According to r2SCAN+rVV10, Mo3VSe4Te4 (space group P3m1) has a formation energy of -0.53 eV per atom.
At the GGA-PBEsol level, HgSnS₂ (100) (space group P1̄, No. 2) (7.5 Å thin film) shows a calculated VBM–CBM gap of 0.00 eV.
At the r2SCAN+SOC level, V_Al⁰ (next to 6 Al, 2 Cu and 2 Pt) in Al₁₀Cu₂Pt₃ (space group I4/mmm, No. 139) (simulation box of 30 atoms) shows a density of states within about 0.4 eV of the Fermi energy of 0.353 states/eV per atom.
At the HSEsol level, a (112̄0)-cut slab of PdScSi (thickness ≈ 11 Å, indices referred to the ordered cell, Au substituted for the outermost Pd) shows a WF of 4.59 eV.
According to PBEsol+U, the (001) surface of NaCuF3 (space group Pnma) (8.1 Å film) (remark: doubtful: the run may have ended in a false, metastable or unconverged electronic or spin state) has a largest single-site spin moment (m_max) of 0.000 μ_B.
According to MEAM (force field), Co₈V (space group I4/mmm, No. 139) has a bulk modulus B0 of 194 GPa.
At the r²SCAN level, Al₃CuPd₂La₃ (space group P6̄2m, No. 189) shows a V/N of 21.8 Å³ per atom.
At the PET-OMat-S (machine-learned potential) level, Cd₄RhY (space group F4̄3m, No. 216) shows a V/N of 20.9 Å³ per atom.
At the r²SCAN level, a neutral H interstitial in Ga2PSb (space group P1) (32-atom cell) shows a maximum displacement of a host atom from its unrelaxed position of 0.606 Å.
At the GGA-PBEsol level, Zn_Co in Al₃Co₂ (space group I4/mmm, No. 139) (on 1 of 10 sublattice sites) shows a density of states within about 0.4 eV of the Fermi energy of 0.435 states/eV per atom, a degree of spin polarisation around EF of -7.47 %, a net spin magnetic moment per cell of 3.845 μ_B and a largest single-site spin moment (m_max) of 0.622 μ_B.
According to r2SCAN+D3(BJ), Re_W (next to 1 S and 5 Se) in W₃TaS₃Se₅ (space group P1, No. 1) (on 1 of 6 sublattice sites) has a substitution energy E_sub of 0.89 eV.
At the HSE level, Fe₂YBSi (100) (space group I4mm, No. 107) (7.4 Å thin film) shows a density of states within about 0.2 eV of the Fermi energy of 0.346 states/eV per atom, a degree of spin polarisation around EF of 28.58 % and a largest single-site spin moment (m_max) of 2.886 μ_B.
According to MACE-MPA-0 (machine-learned potential), GaAu₅Sc₆ (space group Cmmm, No. 65) has a softest optical mode frequency at q = 0 (negative if unstable) of 26.02 cm⁻¹.
According to PET-MAD-S 1.6 (machine-learned potential), Cu₂ThBa₂S₅ (space group C2/m, No. 12) has a formation energy of -1.87 eV per atom.
According to HISS, Co₂Fe₂Mn (space group P3m1, No. 156) has a density of states within about 0.4 eV of the Fermi energy of 0.371 states/eV per atom, a degree of spin polarisation around EF of -38.31 % and a largest single-site spin moment (m_max) of 4.251 μ_B.
At the SevenNet-0 (machine-learned potential) level, ordered Li₂MgSnSe₀.₅S₃.₅ (space group P1, No. 1) shows a bulk modulus B0 of 32 GPa.